- Br3Ru in P63/mcm, No. 193, +2.4% equibiaxial strain in (0001): LDA density of states N(E) averaged over approximately E_F ± 0.2 eV 0.676 states/eV per atom, strain energy per atom 4.774 meV atom⁻¹, mean in-plane stress σ_∥ (positive = tensile) 1.243 GPa
- CuSnO2, sheet, +2% uniaxial strain along a shortest lattice vector: PBE (remark: doubtful) density of states N(E) averaged over approximately E_F ± 0.2 eV 0.233 states/eV per atom
- ORbSeTi in Pmm2, No. 25: PBEsol density of states N(E) averaged over approximately E_F ± 0.2 eV 0.493 states/eV per atom, mean Fermi velocity ⟨v_F⟩ 1.812 10⁵ m/s, spin polarisation in the vicinity of the Fermi level 98.05 %, highest spin moment of any atom 0.573 μ_B
- S2Ta, freestanding sheet, under an in-plane biaxial strain of +2%: PW91 density of states N(E) averaged over approximately E_F ± 0.2 eV 0.573 states/eV per atom
- B2FeNi in Pmn21, No. 31, -0.75% axial strain in the [100] direction: PBE (remark: doubtful) density of states N(E) averaged over approximately E_F ± 0.2 eV 0.438 states/eV per atom
- Pd2NiGe2Si in P-4m2: PBEsol density of states N(E) averaged over approximately E_F ± 0.2 eV 0.305 states/eV per atom
- Ag2AlCo in P4/mmm, No. 123, external pressure of 4 GPa: PBEsol (remark: doubtful) density of states N(E) averaged over approximately E_F ± 0.2 eV 0.568 states/eV per atom
- GeSi3Ti2W2 in Pmm2, No. 25, -1% equibiaxial strain in (010): PBEsol density of states N(E) averaged over approximately E_F ± 0.2 eV 0.386 states/eV per atom, strain energy per atom 2.557 meV atom⁻¹, mean in-plane stress σ_∥ (positive = tensile) -2.857 GPa
- AgCsF3 in I4/mcm, No. 140, +1.6% equibiaxial strain in (001): WC density of states N(E) averaged over approximately E_F ± 0.2 eV 0.214 states/eV per atom, strain energy per atom 0.648 meV atom⁻¹, mean in-plane stress σ_∥ (positive = tensile) 0.683 GPa
- CPV2 in P4/mmm, No. 123: RPBE density of states N(E) averaged over approximately E_F ± 0.2 eV 0.790 states/eV per atom, mean Fermi velocity ⟨v_F⟩ 4.041 10⁵ m/s
- CNTa2 in P-6m2, No. 187: PBE density of states N(E) averaged over approximately E_F ± 0.2 eV 0.526 states/eV per atom, mean Fermi velocity ⟨v_F⟩ 3.873 10⁵ m/s
- PbTaO3 in Pm-3m: LDA density of states N(E) averaged over approximately E_F ± 0.2 eV 0.404 states/eV per atom